DFT results

Crystal & Case & Method & Remark & log10 of the uptake rate ratio of Mo(110) to SiOCH at 150 °C & log10 of the uptake rate ratio of Mo(110) to SiOCH at 250 °C & log10 of the uptake rate ratio of Mo(110) to SiOCH at 350 °C \\
\hline
clean Mo(110) vs. methylated amorphous SiO$_2$ as a proxy for SiOCH, with Si-CH$_3$ and OH densities of 2.8 and 1.4 nm⁻² & initial uptake of bis(tert-butylimido)bis(dimethylamido)molybdenum with no inhibitor, precursor at 10 Pa & transition-state theory on optB88-vdW//r2SCAN+rVV10 (no better than guessing on published processes) & r2SCAN+rVV10 missed its lab check on sticking probabilities; first steps on ideal surfaces, not a film's selectivity; one patch of a glass that a learned potential made; the slab may have a lower form; this approach missed its lab check on selectivity; uptake on Mo(110) may be too high & 0.0 & 0.0 & 0.0 \\